1. Au2AgInSb (space group P3m1): hybrid DFT (HSE06) (remark: doubtful: it relaxed to a cell whose proportions differ from the given one's by over 8%) computed band gap 0.00 eV
2. SrIrNiB2 (space group I-4m2): hybrid DFT (HSE06) computed band gap 0.00 eV